PET-OMat-S (machine-learned potential) predicts that cubic BN (remark: doubtful: it includes the strain energy of another functional's geometry) has an energy relative to the P63/mmc phase of 35.50 meV atom⁻¹.